1. sinoite (disilicon dinitride oxide), Fe substitutional on Si, growth conditions chosen to minimise the dopant's formation energy, chemical potentials of 0 eV (Fe) and -1.69 eV (Si) referenced to the elements: r2SCAN with HSE06 band edges (remark: not checked against measurements) formation energy with Fermi level at valence band top (charge +2) 2.98 eV, formation energy with Fermi level at valence band top (charge +1) 2.97 eV, formation energy with Fermi level at valence band top (charge 0) 3.81 eV, formation energy with Fermi level at valence band top (charge -1) 5.55 eV, formation energy with Fermi level in mid gap 2.24 eV
2. TiO₂ (rutile), (111) film strained 25% of the way to the lattice of RuO2, space group Imma, the ideal rutile cell's axes a ≤ b, single domain at 0 K and fixed strain: DFT-PBEsol (remark: the same calculation in r2SCAN+rVV10 missed its lab check; undoped rutile TiO2 comes out much too soft) mean static permittivity 362, static permittivity normal to the film 447, static permittivity along a 221, static permittivity along b 221, static permittivity along c 640
3. low-density amorphous InGaZnO₄ (5.24 g/cm³), metal atom (of those within 4 Å) whose 1s level changes most at interstitial H (charge +1): LAK ΔSCF on r2SCAN geometries (remark: not checked against measurements; a learned potential made the glass; some sites aren't minima in HSE06) scatter (1σ) of the core-level Ga 2p binding-energy shift (over 11 sites where that is Ga) 0.24 eV
4. Al (Fm-3m), Ag on Al's site at the top of the slip by 1/6[11-2] on (111): DFT (r2SCAN) (remark: not checked against measurements) segregation energy (on the site nearest the fault plane, negative if bound) -0.028 eV, change in the fault energy per 1% of sites (estimated for a dilute random solution) -0.4 mJ/m²
5. dissociation step *CHNH₂ → *NH₂ + *CH on the (110) facet of NiAl terminated by both Al and Ni: rev-vdW-DF2 (remark: this method missed its lab check) activation barrier from the adsorbed reactant 0.91 eV
6. YAg2In (Fm-3m), r2SCAN structure: HSE06 + Boltzmann transport with a constant mean free path (remark: the same calculation in r2SCAN missed its lab check; the mean Hall coefficient's sign depends on the scattering that is assumed) ordinary weak-field Hall coefficient at 295 K (negative if electron-like) 0.409 ×10⁻¹⁰ m³/C
7. Y₂O₃ bulk (Ia-3), etch reaction 1/2 Y2O3(s) + 3 HCl(g) + NH3(g) → YCl3(NH3)(g) + 1.5 H2O(g): RPBE//r2SCAN+rVV10 (remark: only r2SCAN+rVV10 has a lab check's verdict) overall reaction energy per atom removed -1.03 eV
8. amorphous Ta2O5 with 4.7 OH per nm², reaction O-H* + HfCl4 → O-HfCl3* + HCl at a full inhibitor layer of butanethiol (bound by BuSH + OH* → C4H9S* + H2O; 3.1 per nm²), less one molecule per cell,, 1.27 nm² cell, gas at 10 Pa: transition-state theory on r2SCAN+rVV10 (remark: not checked against measurements; an unconfirmed saddle; one patch of a glass that a learned potential made; the separated products may be too high; the slab has a lower form; with estimated vibrations) log10 of the net rate per site in s⁻¹, ignoring competing reactions (150 °C) 2.9, log10 of the net rate per site in s⁻¹, ignoring competing reactions (250 °C) 4.1, log10 of the net rate per site in s⁻¹, ignoring competing reactions (350 °C) 4.1